Formula  Space group  Method  Lowest q = 0 optical phonon frequency ν_opt (minus sign if imaginary) [1/cm]
Cd6Ni  R-3, No. 148  PBEsol  63.52